Calculated properties

crystal; case; theory; remark; quadrupole coupling C_Q of ¹¹⁵In [MHz]
low-density amorphous InGaZnO4 (5.53 g/cm³); "In atom (bonded to 5 O; 3.64 Å from the defect) at an O vacancy holding one H (charge +1; as H on metal; the missing O was bonded to 1 In and 2 Ga; nearest metals Ga at 1.8 Å, Ga at 1.8 Å, In at 2.2 Å, Zn at 3.4 Å and In at 3.4 Å)"; HSE06 on r2SCAN geometries; "such values missed their lab check, which had only other elements; a learned potential made the glass; the sign means little, as η is near 1"; -208